First-principles data

Within HSE06, a Pt_Pd center (next to 12 Pd) in Pd4W (R-3m, No. 166) (1 in 28) is found to have a N(E) within ~0.4 eV of EF of 0.786 states/eV per atom.

A neutral Hf interstitial in Ba3Hf2VO9 (P-3m1) (30-atom cell) was studied in SOGGA (remark: doubtful), where its N(E) within ~0.4 eV of EF equals 0.209 states/eV per atom.

Within WC, AgAu7CuSn2 (Cm) is found to have a N(E) within ~0.4 eV of EF of 0.317 states/eV per atom.

Within PBEsol+D3, the Al2BP2As (100) surface (I-4m2, No. 119) (7.3 Å film) (remark: doubtful: it includes the strain energy of another functional's geometry) is found to have a specific surface energy of 1.01 J m-2.

A neutral Si_Br center in a sheet of Ac2SiBr2 (35-atom cell) was studied in PBEsol (remark: doubtful), where its M_tot per cell equals 1.001 μ_B.

Sn5Zn3O8 (P4mm, No. 99) was studied in r²SCAN+rVV10, where its volume per atom equals 16.3 Å³/atom.

Within vdW-DF-cx, a Bi_Sn center in SnIr2La5 (Fmmm, No. 69) (1 in 4) is found to have a N(E) within ~0.4 eV of EF of 0.963 states/eV per atom.

Within r2SCAN, the AlAu2 (110) surface (Fm-3m, No. 225) (17.0 Å film) is found to have a N(E) within ~0.2 eV of EF of 0.337 states/eV per atom.